Calculated properties

orthorhombic RbGeB3O7 (Pna21) by HSE06 → calculated bandgap 6.70 eV